Computed values

* cubic Ga₃Ca (space group Pm-3m), compare: mixture: PBE V_atom (PBE) 20.51 Å³ per atom, PBE formation energy -0.309 eV/atom